Calculated properties

| Formula | Symmetry | Case | Theory | Remark | Result |
|---|---|---|---|---|---|
| gaseous GaMe2(OMe) | - | name: methoxodimethylgallium | B2GP-PLYP-D3(BJ)//ωB97X-D3(BJ) | not checked against measurements | vertical IP 9.82 eV; adiabatic ionization energy 8.91 eV |
| aqueous [Mn(NO3)(OH)(H2O)4] | - | octahedral, sextet, ligand bound by 1 O; ligand, in any protonation state: nitrate | ωB97M-V/SMD//B3LYP-D4 with no outer waters | - | IAO charge on Mn 1.43 e; partial charge of the coordinated NO3 group in the intrinsic atomic orbital basis -0.86 e; sum of IAO atomic charges over the OH ligand -0.80 e; average net charge per water ligand from IAO population analysis 0.06 e; intrinsic atomic orbital (IAO) charge of the most positive hydrogen 0.431 e; Mn spin population 4.79 |
| alpha-quartz SiO2 | P3221, trigonal | substitutional boron on the silicon site neighboring a missing oxygen atom, spin-polarized, total moment 0 μB at charge state +1 and 1 μB at charge state 0, not the lowest-energy structure but a metastable one at charge state 0 | r²SCAN | one vibration describes it poorly; from an extrapolated curve; such values missed their lab check | Huang–Rhys factor S for relaxation in charge state 0 from the geometry of charge state +1 180 |
| BeO | P63mc | inversion domain boundary of the type IDB* on (10-10), under 3% compressive strain along the plane's normal, counting the work against that constant stress | LDA on r2SCAN geometries | not checked against measurements | planar fault energy 281 mJ/m² |
| gas-phase dissociation InMe(OH2) → InMe + H2O | - | - | PBE0-D3(BJ)//ωB97X-D3(BJ) | not checked against measurements | bond dissociation energy D_0 0.22 eV |
| H-transfer step from adsorbed H2O to the Ni(111) surface, H2O* → OH* + H* | - | - | harmonic transition-state theory on RPBE//rev-vdW-DF2 | - | log10 k_fwd (s⁻¹) at 200 °C 3.3; log10 k_fwd (s⁻¹) at 300 °C 4.8; log10 k_fwd (s⁻¹) at 400 °C 5.9; log10 of the backward rate constant in site⁻¹ s⁻¹ at 300 °C and unit coverages 4.2; log10 γ at 300 °C, γ = reaction probability per gas-surface collision -9.9 |
| interstitial Cl in amorphous In-Ga-Zn-O with an In:Ga:Zn atomic ratio of 2:3:1 | - | where the charge -1 state is a chloride ion with Cl bound to one Zn at 2.39 Å and one In at 2.92 Å, Fermi energy at the conduction band edge, relative to half a Cl2 molecule | HSE | a learned potential made the glass; not checked against measurements; one site in one model | formation energy in charge state -1 -1.21 eV |
| Al(CH3)F2(ads) → AlF2(ads) + CH3(ads) on Mo(110) | - | - | harmonic transition-state theory on rev-vdW-DF2 | this method missed its lab check on barriers; no saddle, as the path falls straight to the products | log10 k_fwd (s⁻¹) at 200 °C 11.8; log10 k_fwd (s⁻¹) at 300 °C 11.8; log10 k_fwd (s⁻¹) at 400 °C 11.7; log10 of the backward rate constant in site⁻¹ s⁻¹ at 300 °C and unit coverages 9.1; log10 γ at 300 °C, γ = reaction probability per gas-surface collision 0.0 |
| SiCl2I2 adsorbed on Si-terminated C49-TiSi2(021) (axes a < c < b) | - | - | detailed balance with unit sticking on rev-vdW-DF2 | this method missed its lab check on binding energies | log10(k_des/s⁻¹) at 200 °C 10.8; log10(k_des/s⁻¹) at 300 °C 11.8; log10(k_des/s⁻¹) at 400 °C 12.4 |
| reaction Ru(PhEt)(chd)* → Ru(cyclo[C(CHCH3)CHCHCHCHCH])(chd)* + H* on Ru(0001) precovered with 7.5 NH per nm² | - | 1.59 nm² cell, PhEt: ethylbenzene, chd: 1,3-cyclohexadiene | harmonic transition-state theory on optB88-vdW//rev-vdW-DF2 | the same calculation in rev-vdW-DF2 missed its lab check on clean surfaces' barriers; any barrier to entering the layer is left out; may be too fast, as any rise to the separated fragments isn't counted | log₁₀ of the reaction probability per gas-surface collision at 300 °C, without blocking by the layer -1.9 |
| A-type La2O3 | - | missing oxygen atom, charge -2, spin 1, on the O site with 4 La at a mean 2.39 Å, about C3v symmetry, nucleus: La with 7 O at 2.36 to 2.78 Å, 5.43 Å from the atom with the most spin, mean of 3 alike | HSE | hardly checked against measurements for such a metal; the orbital term is left out, and may be large; the isotropic part lacks core polarization | smallest-magnitude principal value of the HFC tensor A(¹³⁹La) -5.52 MHz; intermediate-magnitude principal value of the ¹³⁹La hyperfine tensor -8.66 MHz; principal ¹³⁹La hyperfine coupling of largest magnitude -9.13 MHz |
| 4H-SiC(0001), with one H on each top Si atom, after adsorbing 6.1 HF per nm² | - | lateral cell area of 0.98 nm² | r2SCAN+rVV10 | a rebuilt layer, which a real surface needn't reach; on the hexagonally stacked one of this polytype's two terraces | number of severed backbonds in the slab cell 6 |
| acac adsorbed on Si-terminated NiSi2(111) | - | acac: acetylacetonate | r2SCAN+rVV10//rev-vdW-DF2 | the same calculation in rev-vdW-DF2 missed its lab check | formation energy E_f with respect to gaseous CH4, H2O and H2 4.54 eV |
| 8-formula-unit anatase TiO2 cell containing 2 Lu_Ti and 1 oxygen vacancy (V_O) | - | relaxed to zero stress, lowest-energy configuration sampled, SG P1 | GGA-PBEsol | not checked against measurements; the anatase cell is probably only metastable; the anatase cell is partly reconstructed | lowest optical phonon frequency at q = 0 (23-atom cell, no non-analytic correction) 63 1/cm; highest long-wavelength optical phonon frequency (23-atom cell, no longitudinal-transverse splitting) 927 1/cm |
| gas-phase dissociation CrCp⁻ → Cr + Cp⁻ | - | - | ωB97M-V//ωB97X-D3(BJ) | not checked against measurements | dissociation energy (T = 0 K) 1.52 eV |
| a-Ta2O5 with an OH site density of 4.7 sites/nm² | - | reaction C5H13O2Si* + H2 → C5H14O2Si + H* at a full inhibitor layer of trimethoxy(propyl)silane (bound by Si(nPr)(OMe)3 + H* → SiC5H13O2* + CH4O; 1.6 per nm²), surface cell area 1.27 nm², p = 10 Pa | transition-state theory on HSE06-D3(BJ)//r2SCAN+rVV10 | r2SCAN+rVV10 missed its lab check on layers' densities and losses; one patch of a glass that a learned potential made; the slab has a lower form | Arrhenius activation energy at 250 °C, relative to the adsorbed state 2.32 eV; log10 of the first-order rate constant for reaction of the adsorbed species, in s⁻¹, at 250 °C -11.1; log10 of the rate constant of the reverse reaction in s⁻¹ at 250 °C 3.2; Arrhenius activation energy for product desorption into the gas phase at 250 °C 1.26 eV; log10 of the desorption rate constant of the gaseous product in s⁻¹ at 250 °C 7.0; log10 of the reactive sticking coefficient at 250 °C -24.6 |
| Si(111) capped by a monolayer of H, one on each topmost Si | - | etch step (*Si)3SiF + HF(g) → (*Si)2SiF2 + *SiH (HF breaking the Si-Si back bond), lateral cell area of 1.15 nm² | ωB97M-V//r2SCAN+rVV10 | not checked against measurements | adsorption energy before reaction (negative if bound) -0.27 eV; reaction energy relative to the separated reactants -0.66 eV |
| antiparallel two-layer stack with ZrS2 below, HfS2 above and atomic planes ordered AbC AcB from the bottom up | - | stacking order: bottom → top, anions: uppercase, in-plane lattices: strained to match | optB86b-vdW | not checked against measurements; sensitive to the choice of valence shells | interlayer spacing d (between the facing atomic planes) 3.005 Å |
| the fourth transition state in the aqueous cleavage of the Hf-O bond of Hf(OH)3-OHf(OH)3 (a cluster model of HfO2) by HF2⁻ | - | 2 further explicit waters, etchant at 1 mol/L, a path on which the metal first binds the new group; at this point: Hf-O breaks | B3LYP-D4/C-PCM | - | distance between the central Hf and the leaving O 3.314 Å; abs(ν_imag) 73 1/cm |
| gaseous HfCl4(C2H4) | - | name: tetrachloro(ethylene)hafnium | PBE0-D3(BJ)//ωB97X-D3(BJ) | not checked against measurements; DFT may falsely share the charge between the ion's pieces | adiabatic ionization energy (cation is a weakly bound complex of fragments) 9.59 eV |
| amorphous WO3 slab with a surface OH density of 4.1 per nm², modeling the native oxide on tungsten | - | (1,3-cyclohexadiene)(p-cymene)ruthenium adsorbed, lateral cell area: 1.46 nm² | transition-state theory on r2SCAN+rVV10 | not checked against measurements; an electron probably moves on adsorption; one patch of a glass that a learned potential made; the adsorbed molecule is an ion | activation energy for molecular desorption from the Arrhenius equation at 250 °C 1.13 eV; log10 of the attempt frequency for molecular desorption in s⁻¹ at 250 °C 18.6; base-10 logarithm of the rate constant for desorption of the intact molecule in s⁻¹ at 150 °C 5.1; base-10 logarithm of the rate constant for desorption of the intact molecule in s⁻¹ at 250 °C 7.7; base-10 logarithm of the rate constant for desorption of the intact molecule in s⁻¹ at 350 °C 9.4; base-10 logarithm of the rate constant for desorption of the intact molecule in s⁻¹ at 450 °C 10.7 |
| bare W(110) | - | reaction Mo(NtBu)2(NMe2)2 → Mo(NtBu)2(NMe2)* + NMe2* (Mo(NtBu)2(NMe2)2 = bis(tert-butylimido)bis(dimethylamido)molybdenum), 1.48 nm² cell | rev-vdW-DF2//r2SCAN+rVV10 | r2SCAN+rVV10 missed its lab check on barriers; a higher saddle may lie on the way; the saddle may be that of another motion | ΔE‡ (from the adsorbed state) 0.08 eV; ΔE‡ relative to the separated reactants -4.75 eV |
| a free-standing (110) film of 5 cation layers cut from rutile (P42/mnm) SnO2 | - | bare | one-shot HSE06 on r2SCAN+rVV10 orbitals and geometries | not checked against measurements; a one-shot gap may be too wide; the k-mesh can miss a band edge | EA (bulk band edge, mean of both faces) 6.21 eV |
| unmodified α-MoO3(010) surface | - | ligand transfer O* + SiF4 → O-SiF3* + F*, which hands F to a top Mo atom (originally bonded to 6 O), lateral cell area of 1.29 nm² | transition-state theory on rev-vdW-DF2//r2SCAN+rVV10 | not checked against measurements; a lower path may exist; the slab may be too thin | lg(r/s⁻¹) per free surface site at 150 °C, starting from the gas at a pressure of 1 Torr -12.9; lg(r/s⁻¹) per free surface site at 250 °C, starting from the gas at a pressure of 1 Torr -10.2; lg(r/s⁻¹) per free surface site at 350 °C, starting from the gas at a pressure of 1 Torr -8.4; log10(k/s⁻¹) from the adsorbed state at 150 °C -4.0; log10(k/s⁻¹) from the adsorbed state at 250 °C -1.1 |